ZnSnAsSb (space group Cc), (010) surface, 8.6 Å film / HSE / calculated energy band gap: 0.85 eV
(101) Pt4AuCu surface (space group No. 123), 10.7 Å film / HSE / calculated energy band gap: 0.00 eV
(110) ordered Mg0.8Zn0.2Ag surface (space group No. 123), 9.2 Å film / HSE / calculated energy band gap: 0.00 eV
MgYGe (space group No. 139) / AM05 / calculated energy band gap: 0.00 eV
Ba2CaB2Se2S4 (space group No. 2) / M08-SO / calculated energy band gap: 4.68 eV
ordered In0.5Ga0.5Bi, slab cut parallel to the (110) plane, about 13 Å thick (on the ordered crystal's own axes) / GGA-PBEsol / calculated energy band gap: 0.00 eV
Y2ScAlO6 (space group No. 14) / WC / calculated energy band gap: 4.50 eV
HfTi4Zn5 (space group P4/mmm) / HSE / calculated energy band gap: 0.00 eV
(100) CaRuCuSi2 surface (space group No. 119), 6.0 Å film / HSE / calculated energy band gap: 0.00 eV
(010) Sr5Si4 surface (space group No. 12), 7.2 Å film / HSE / calculated energy band gap: 0.00 eV
(100) Ca2HfO4 surface (space group No. 55), 11.4 Å film / GGA-PBEsol / calculated energy band gap: 2.64 eV
Ta4NbGe3 (space group I4/mcm) / HISS / calculated energy band gap: 0.00 eV
(001) Na4InBr5 surface (space group No. 87), 12.2 Å film / HISS+SOC / calculated energy band gap: 4.32 eV
(100) La3NOS2 surface (space group No. 12), 7.8 Å film / HSE / calculated energy band gap: 1.97 eV
(110) TiMnCoGe surface (space group No. 216), 4.1 Å film / GGA-PBEsol / calculated energy band gap: 0.00 eV
BaSrCa2Sn2 (space group No. 31) / HSE / calculated energy band gap: 0.66 eV